Computed values

CHOH* dissociation into COH* and H* on the Si-terminated C49-TiSi2(021) surface (a < c < b) / harmonic transition-state theory on rev-vdW-DF2 (remark: this method missed its lab check on barriers) / log10(k1/s⁻¹), forward step, T = 200 °C: 6.1 / log10(k1/s⁻¹), forward step, T = 300 °C: 7.4 / log10(k1/s⁻¹), forward step, T = 400 °C: 8.3 / lg(k_rev/s⁻¹) at 300 °C, site-normalised, unit coverages: 5.4
pristine W(110), C atom (in C3H7Si; bonded to 2 H, C and Si) of reacted Si(nPr)Cl3 (split into C3H7Si (on W) and 3 × Cl (on W)), adsorbate coverage of 0.88 per nm² / PBEsol ΔSCF on r²SCAN+rVV10 geometries (remark: not checked against measurements; other products may be lower) / core-level C 1s binding-energy shift (relative to C bonded to 2 H, C and Si in gaseous Si(nPr)Cl3, after adding the adsorbate-free surface's work function): -1.69 eV
LaLuO3 with the perovskite structure, epitaxial (001) film, +3% in-plane biaxial strain, P21/m symmetry, axes apc ≤ bpc / LDA (remark: the same calculation in PBEsol on the r2SCAN+rVV10 structure missed its lab check) / optical relative permittivity parallel to a: 4.71 / ε∞ (E ∥ b): 4.50 / high-frequency relative permittivity parallel to the c axis: 4.67
amorphous In-Ga-Zn oxide (In:Ga:Zn = 3:2:1), Ga atom (bonded to 4 O; to 5 O without the defect; 2.28 Å from the defect) at an O vacancy holding one H (charge +1; as H on metal; the missing O was bonded to 2 In and 2 Ga; nearest metals In at 2.0 Å, Ga at 2.3 Å, In at 2.3 Å, Ga at 2.4 Å and In at 2.9 Å) / r²SCAN (remark: not checked against measurements; a learned potential made the glass; without the cell's charged background, about 0.2 eV higher per unit of positive charge; with the core hole its sign may differ) / initial-state ΔBE(Ga 1s) vs. the Ga mean in the defect-free film: 0.86 eV / initial-state chemical shift of the Ga 1s XPS binding energy from the same atom's defect-free value: 0.41 eV